CuHg₂AlTe₄(010) slab (Pmn2₁) by r2SCAN+rVV10 → γ_surf 0.27 J/m²
HfGeAs (P4/nmm) by DFT (r2SCAN) → calculated density 9.78 g cm⁻³, energy relative to competing phases 54 meV atom⁻¹, cohesive energy per atom 5.08 eV/atom, density of states at the Fermi level 0.31 per eV per atom
SnSO₄ (Pnma) by hybrid DFT (HSE06) → calculated band gap 5.46 eV
ordered AlAs₀.₂P₀.₈(310) slab (Cmc2₁) by DFT (r2SCAN) → γ_surf 0.91 J/m²
Li₃N (P6₃/m) by DFT (r2SCAN) → total magnetic moment per atom 0.00 μB per atom
SrZnAsF (R3̄m) by r2SCAN+rVV10 → average volume per atom 19.8 Å³ per atom
Li₂In₅As₃Te₄ (I4̄m2) by r2SCAN+rVV10 → modulus of elasticity in shear 16 GPa, elastic modulus (E) 43 GPa
Ca₄Ta₂O₉(112̄0) slab (P3c1) by DFT (r2SCAN) (remark: a learned potential puts a cut that couldn't be used 0.18 J/m² lower) → semilocal ionization energy 6.21 eV, electron affinity χ from a semilocal functional 1.69 eV